Ge₃C (#156), neutral C_{Ge} center (next to 3 C), C-rich environment, 36 atoms per supercell by PET-OMAD-S (machine-learned potential) => E_form 4.85 eV
Si3GeO8 (C2), neutral Li interstitial, 24-atom cell, from the pure elements by RPBE (remark: doubtful: it includes the strain energy of another functional's geometry) => E_form -0.28 eV
rock-salt BaTe (Fm-3m), neutral Ba vacancy, 32-atom cell, Te-rich by LDA => E_form 2.64 eV
MnZnAl₄Te₈ (#1), neutral Liᵢ center, vs. pure elements, 28 atoms/cell by LDA (remark: doubtful: it includes the strain energy of another functional's geometry) => E_form -0.86 eV
CdHgSe₂ (#156), neutral V_{Se} center (next to 3 Cd and 1 Hg), vs. pure elements, 36 atoms/cell by GGA-PBE => E_form 1.75 eV
TiVCu3In3 (P4mm), neutral Ti vacancy, 32-atom cell, from the pure elements by GGA-PBEsol (remark: doubtful) => E_form 1.15 eV
ThCu₂ (#191), neutral Arᵢ center, Cu-rich environment, 36 atoms per supercell by GGA-PBEsol => E_form 5.53 eV
PtNiSi2 (P4mm), neutral Si vacancy (next to 2 Ni, 4 Pt and 4 Si), 32-atom cell, from the pure elements by GGA-PBEsol => E_form 0.71 eV